{"formula": "beta-Si3N4", "sg": "No. 176", "case": "As_N, charge -3, spin 1/2, on the N site with 3 Si at a mean 1.74 Å, about C1 symmetry, nucleus: Si with 4 N at 1.75 to 1.79 Å, 2.63 Å from the atom with the most spin", "xc": "PBEsol on HSE06 geometries", "remark": "this charge is never the stable one; the isotropic part lacks core polarization", "isotropic part of the ²⁹Si hyperfine tensor [MHz]": -24.7, "anisotropic ²⁹Si hyperfine constant b (A∥ = a + 2b) [MHz]": -3.04}
{"formula": "diamond cubic Si", "sg": "Fd-3m", "case": "interstitial H next to interstitial O, charge 0, spin 1/2, about Cs symmetry, nucleus: Si with 1 H at 1.56 Å, 1 O at 1.62 Å and 2 Si at 2.30 Å, 3.02 Å from the atom with the most spin", "xc": "HSE", "remark": "this charge is never the stable one; probably depends on the cell's size; the isotropic part lacks core polarization", "isotropic part of the ²⁹Si hyperfine tensor [MHz]": -89.8, "anisotropic ²⁹Si hyperfine constant b (A∥ = a + 2b) [MHz]": -12.4}
{"formula": "α-quartz SiO2", "case": "Mg_Si-H_i pair, charge 0, spin 1/2, about C1 symmetry, nucleus: Si with 4 O at 1.61 to 1.62 Å, 3.81 Å from the atom with the most spin", "xc": "HSE", "remark": "the isotropic part lacks core polarization", "isotropic part of the ²⁹Si hyperfine tensor [MHz]": 19.1, "anisotropic ²⁹Si hyperfine constant b (A∥ = a + 2b) [MHz]": -1.09}
{"formula": "4H-SiC", "case": "Cl_C-Vac_Si pair, 4H polytype, charge +2, spin 3/2, on the hexagonal site of Si and the quasi-cubic site of C, about Cs symmetry, nucleus: Si with 4 C at 1.84 to 1.89 Å, 1.84 Å from the atom with the most spin, mean of 4 alike", "xc": "r²SCAN on HSE06 geometries", "remark": "a state with opposed spins is lower; the ground state is unsure; the isotropic part lacks core polarization", "isotropic part of the ²⁹Si hyperfine tensor [MHz]": 11.0, "anisotropic ²⁹Si hyperfine constant b (A∥ = a + 2b) [MHz]": 0.20}